YZnPO [R-3m]
functional: r2SCAN+rVV10
mean atomic volume: 16 Å3/atom